| Formula | Symmetry | Case | Method | Result |
|---|---|---|---|---|
| Sr2BN2H | R-3m | - | DFT (PBEsol) | static dielectric constant 10.4 |
| Na2MgHgF6 | R3 | -0.5% axial strain in the [1-100] direction | hybrid DFT (HSE06) | calculated smallest direct gap 5.090 eV |